Calculated properties

crystal	system	theory	remark	longest Co-C bond length in the adsorbate [angstrom]	length of the longest C-C bond within the adsorbed species [angstrom]	longest C-O bond length in the adsorbate [angstrom]
Co(CH2CHCH2)(CO)3/CoAl(110) adsorption system (Al/Co-terminated, 6.3 CH3/nm² preadsorbed)	slab area 1.6 × 10⁻¹⁴ cm² per cell	rev-vdW-DF2	the program warned about an electronic state	2.12	1.42	1.16